First-principles data

B1 InP, neutral indium-site vacancy (V_{In}), 32-atom cell by r2SCAN+rVV10 → DOS near EF (about ±0.4 eV) 0.500 states/eV per atom
Cu2 Si2 Th1 [I4/mmm], neutral antisite copper on the silicon sublattice (Cu_{Si}), 25-atom cell by DFT-PBEsol → DOS near EF (about ±0.4 eV) 0.298 states/eV per atom
NbV [Pm-3m] by DFT (LDA) → DOS near EF (about ±0.4 eV) 1.540 states/eV per atom
TaW3GeSi7 [Cm], neutral W vacancy (site 2 of 3), 36-atom cell by DFT (LDA) → DOS near EF (about ±0.4 eV) 0.234 states/eV per atom
TiNbCuAl5 [P4/mmm], Zr substituting for Nb, 1 in 4 by DFT-r2SCAN → DOS near EF (about ±0.4 eV) 0.636 states/eV per atom
Ac1 N1 [P63mc], lanthanum atom occupying an actinium lattice site (La_{Ac}), 1 in 18 by DFT-PBEsol → DOS near EF (about ±0.4 eV) 0.100 states/eV per atom
Ba1 Ga1 Pt1 Zn1 [R3m], neutral antisite gallium on the platinum sublattice (Ga_{Pt}), 32-atom cell by DFT-r2SCAN (remark: doubtful) → DOS near EF (about ±0.4 eV) 0.508 states/eV per atom
Ir5 Ru3 [Amm2], neutral ruthenium-site vacancy (V_{Ru}) (site 2 of 3), 32-atom cell by DFT-r2SCAN → DOS near EF (about ±0.4 eV) 0.979 states/eV per atom
ordered Zr0.5Ti0.5H [Pm] by DFT-PBEsol → DOS near EF (about ±0.4 eV) 0.640 states/eV per atom
ordered Ta0.8Nb0.2N [P-6m2], carbon atom occupying a nitrogen lattice site (C_{N}) (site 2 of 3), 5% C by DFT-r2SCAN (remark: doubtful) → DOS near EF (about ±0.4 eV) 0.118 states/eV per atom
Cu5 Ni1 O8 [R-3m] by DFT-PBE → DOS near EF (about ±0.4 eV) 0.743 states/eV per atom, spin polarization near the Fermi level 9.50 %, maximum site-projected spin moment 0.529 μB, mixing energy relative to Ni3O4 and Cu3O4 in the Fd-3m structure -38.63 meV/atom
Bi3 Co1 [Pnma], indium atom occupying a bismuth lattice site (In_{Bi}) (site 3 of 3), 8.33% In by DFT-r2SCAN → DOS near EF (about ±0.4 eV) 0.592 states/eV per atom
LiIr3 [Imm2], Pd substituting for Ir (next to 8 Ir and 4 Li), 16.7% Pd by DFT-PBEsol → DOS near EF (about ±0.4 eV) 0.696 states/eV per atom
Au2 Ca1 Cd1 [Fm-3m], lithium atom occupying a gold lattice site (Li_{Au}), 1 in 16 by DFT-PBEsol → DOS near EF (about ±0.4 eV) 0.377 states/eV per atom
As2 Ga2 Ta1 Y1 [F222] by DFT-PBEsol → DOS near EF (about ±0.4 eV) 0.458 states/eV per atom
Ta12SnGeSi2 [Fm-3] by DFT-PBEsol → DOS near EF (about ±0.4 eV) 0.938 states/eV per atom, mixing energy relative to Ta6GeSi and Ta6SnSi in the Pm-3 structure -7.745 meV/atom
TaMo3S8 [Pmm2], neutral O interstitial, 24-atom cell by PBE+D3(BJ) → DOS near EF (about ±0.4 eV) 0.221 states/eV per atom
CsCl-type MnPd by DFT-PBE → DOS near EF (about ±0.4 eV) 0.592 states/eV per atom, maximum site-projected spin moment 3.899 μB; vs experiment: MnPd (CuAuI type, P4/mmm): ordered moment = 4.4 μB (for Mn, 298 K, neutron diffraction)
YTh3P7Cl [P1], close pair by r2SCAN+SOC (remark: doubtful: the average over energy may be far from the value at the Fermi level itself, and can even change the other way) → DOS near EF (about ±0.4 eV) 0.053 states/eV per atom
RuNiSi4 [P4/mmm], neutral Si-on-Ni antisite, 24-atom cell by RPBE → DOS near EF (about ±0.4 eV) 0.279 states/eV per atom
Ge3 Ir1 La1 [I4mm], gallium atom occupying a germanium lattice site (Ga_{Ge}) (4-fold site), 16.7% Ga by DFT-PBEsol → DOS near EF (about ±0.4 eV) 0.315 states/eV per atom
ordered W0.25Mo0.75C [Imm2] by DFT-PBEsol → DOS near EF (about ±0.4 eV) 0.204 states/eV per atom
Mo1 S4 V1 [P-6m2], iron atom occupying a vanadium lattice site (Fe_{V}), 1 in 4 by rev-vdW-DF2 → DOS near EF (about ±0.4 eV) 0.186 states/eV per atom, total spin magnetic moment of the cell 0.026 μB, maximum site-projected spin moment 0.011 μB
NiAs-type AlAs [P63/mmc], neutral As vacancy, 72-atom cell by DFT-r2SCAN (remark: doubtful) → DOS near EF (about ±0.4 eV) 0.127 states/eV per atom
Li2 Si1 [R-3m], cadmium atom occupying a lithium lattice site (Cd_{Li}) (11-fold site), 1 in 16 by SCAN → DOS near EF (about ±0.4 eV) 0.189 states/eV per atom
Mo1 S4 Ta1 [P-6m2], rhenium atom occupying a tantalum lattice site (Re_{Ta}), 1 in 4 by DFT-PBE → DOS near EF (about ±0.4 eV) 0.174 states/eV per atom
B1 Ti1 [Pnma] by DFT-PBE → DOS near EF (about ±0.4 eV) 0.542 states/eV per atom
VSnSe4 [P2/m] by DFT (LDA) → DOS near EF (about ±0.4 eV) 0.604 states/eV per atom, maximum site-projected spin moment 0.000 μB
WIrO4 [Cmmm], neutral O vacancy (next to 2 Ir and 1 W), 24-atom cell by DFT-PBEsol → DOS near EF (about ±0.4 eV) 0.347 states/eV per atom
Ir2 Ni1 Pt1 Si4 [Pm], neutral antisite iridium on the platinum sublattice (Ir_{Pt}), 32-atom cell by DFT-PBEsol → DOS near EF (about ±0.4 eV) 0.247 states/eV per atom
Ag9 Au1 In2 [P4/mmm], neutral antisite gold on the indium sublattice (Au_{In}), 24-atom cell by r2SCAN+D3(BJ) (remark: doubtful) → DOS near EF (about ±0.4 eV) 0.254 states/eV per atom
fluorite-type CoSi2, bismuth atom occupying a silicon lattice site (Bi_{Si}), 1 in 16 by DFT (LDA) → DOS near EF (about ±0.4 eV) 0.316 states/eV per atom